Calculated properties

| Formula | Symmetry | Case | Theory | Density of states within about 0.2 eV of the Fermi level [states/eV per atom] | Mean Fermi velocity [10⁵ m/s] | Largest spin moment on one atom [μB] |
|---|---|---|---|---|---|---|
| W2CrMn | Fm-3m | constrained to the V2CrMn lattice | WC | 0.755 | 3.759 | 0.000 |